r2SCAN meta-GGA run on Mg3PdPt2 (No. 65) finished: V_zz at the Pt nucleus = 15.9 ×10²¹ V/m², asymmetry parameter of the electric field gradient at Pt = 0.02
r2SCAN meta-GGA run on Y4Co (Fdd2) finished: V_zz at the Co nucleus = -1.34 ×10²¹ V/m², asymmetry parameter of the electric field gradient at Co = 0.80, abs(C_Q) for Co = 13.6 MHz, highest NQR transition frequency for Co = 2.72 MHz
r²SCAN+rVV10 run on HgZnSe2 (No. 62) finished: V_zz at the Hg nucleus = 46.9 ×10²¹ V/m², asymmetry parameter of the electric field gradient at Hg = 0.12, abs(C_Q) for Hg = 439 MHz, highest NQR transition frequency for Hg = 220 MHz
r2SCAN meta-GGA run on KHgP3O9 (No. 19) finished: V_zz at the Hg nucleus = 15.9 ×10²¹ V/m², asymmetry parameter of the electric field gradient at Hg = 0.25, abs(C_Q) for Hg = 149 MHz, highest NQR transition frequency for Hg = 75.4 MHz